r2SCAN meta-GGA predicts that Sc2Mg2Ti in I4/mmm has a largest spin moment within a sphere of 1.10 μB.
r²SCAN+rVV10 gives Cs2AgU2S6 in C2/m a hole mass (along a) of 0.60 m_e and a hole mass (along b) of 1.0 m_e.
r2SCAN meta-GGA gives K3Gd(BO3)2 in Pnnm a quadrupole coupling size (B) of 2.59 MHz and a highest NQR line (B) of 1.30 MHz.
r2SCAN meta-GGA gives La2Pd3Zn4Al in P-4m2 a resistivity times mean free path along worst axis of 30.0 ×10⁻¹⁶ Ω m².
r2SCAN meta-GGA gives YScPtAu in P4mm a field gradient Vzz (Y) of -2.70 ×10²¹ V/m², a field gradient's asymmetry (Y) of 0.00, a field gradient Vzz (Sc) of 0.94 ×10²¹ V/m², a field gradient's asymmetry (Sc) of 0.00, a quadrupole coupling size (Sc) of 5.00 MHz and a highest NQR line (Sc) of 1.07 MHz.
r²SCAN+U+rVV10 gives FeTeBr7 in P1 an energy above hull of 22 meV/atom, a density of 4.16 g/cm³ and a formation energy with spin-orbit coupling of -0.487 eV/atom.
r²SCAN+U predicts that CrZrVO6 in P42nm has a mean electron mass of 1.70 electron masses.
r²SCAN+U predicts that NaCoAsO4 in R-3 has a hole mass (in the ab plane) of 10 m_e.
r2SCAN meta-GGA predicts that La2Zn3Ga5 in P-4m2 has an electrons per atom (filled shells, Ga 4s) of 1.1, a band centre from the Fermi level (filled shells, Ga 4s) of -6.66 eV, an electrons per atom (filled shells, Ga 4p) of 2.3 and a band centre from the Fermi level (filled shells, Ga 4p) of -3.32 eV.
HSE06 hybrid DFT gives Th2Ru2Pb in Cmmm a computed band gap of 0.00 eV.
r2SCAN meta-GGA predicts that Nb2PtSn in P4/mmm has a reflectance (450 nm) of 45 %, a reflectance (550 nm) of 56 %, a reflectance (633 nm) of 58 % and a reflectance (650 nm) of 58 %.
r2SCAN meta-GGA predicts that ordered Sc2In0.5Ga0.5C in P-6m2 has a volume of 17.9 Å³ per atom.